r²SCAN+rVV10//rev-vdW-DF2 predicts that solid Cu(hfac)2(C5H6N2) (C5H6N2 has SMILES Cc1ccncn1) (molecular solid, I41/a, 8 f.u. per primitive cell) (remark: the same calculation in rev-vdW-DF2 missed its lab check on differences between like compounds) has a sublimation energy excluding zero-point and thermal contributions of 172.2 kJ/mol and an estimated sublimation enthalpy ΔH_sub at 298 K (static ΔE_sub − 2RT) of 167.3 kJ/mol.
PBE0-D4//rev-vdW-DF2 predicts that solid La(hmds)(C5Me5)2 (molecular solid, P-3, 6 f.u. per primitive cell) (remark: the same calculation in rev-vdW-DF2 missed its lab check on differences between like compounds) has a sublimation energy excluding zero-point and thermal contributions of 123.4 kJ/mol, an estimated sublimation enthalpy ΔH_sub at 298 K (static ΔE_sub − 2RT) of 118.4 kJ/mol and a ΔE_disp (D4 part of the static sublimation energy) of 150.8 kJ/mol.
r²SCAN+rVV10//rev-vdW-DF2 predicts that solid Lu(C13H32N3Si2)(hmds)2 (C13H32N3Si2 has SMILES CC(C)N=C([N-]C(C)C)N([Si](C)(C)C)[Si](C)(C)C) (molecular crystal, space group P21/c, 4 formula units per primitive cell, hypothetical packing copied from the Ce analogue) (remark: the same calculation in rev-vdW-DF2 missed its lab check on differences between like compounds) has a sublimation energy excluding zero-point and thermal contributions of 163.1 kJ/mol and an estimated sublimation enthalpy ΔH_sub at 298 K (static ΔE_sub − 2RT) of 158.2 kJ/mol.
r²SCAN-D4//rev-vdW-DF2 predicts that solid Fe(C17H29)(P5) (C17H29 has SMILES CC(C)(C)c1cc(C(C)(C)C)[c-](C(C)(C)C)c1) (molecular crystal, space group P21/c, 4 formula units per primitive cell) (remark: the same calculation in rev-vdW-DF2 missed its lab check on differences between like compounds) has a sublimation energy excluding zero-point and thermal contributions of 117.1 kJ/mol, an estimated sublimation enthalpy ΔH_sub at 298 K (static ΔE_sub − 2RT) of 112.2 kJ/mol and a ΔE_disp (D4 part of the static sublimation energy) of 85.7 kJ/mol.